Computed values

compound & space group & case & functional & remark & isotropic ²⁷Al hyperfine coupling a [MHz] & axial ²⁷Al hyperfine coupling b (A∥ = a + 2b) [MHz] \\
\hline
aluminum nitride (AlN) & - & zirconium-vacancy pair (Zr_Al–Va_Al), charge +1, spin 3/2, about Cs symmetry, nucleus: Al with 4 N at 1.88 to 1.89 Å, 1.89 Å from the atom with the most spin, mean of 2 alike & DD-PBE0 on HSE06 geometries & the ground state is unsure; the isotropic part lacks core polarization & -8.42 & 0.47 \\
α-alumina & R-3c & substitutional scandium on the aluminum site (Sc_Al), charge -1, spin 1/2, about C1 symmetry, nucleus: Al with 6 O at 1.84 to 2.00 Å, 2.85 Å from the atom with the most spin & PBEsol on HSE06 geometries & the isotropic part lacks core polarization & 29.2 & 0.37 \\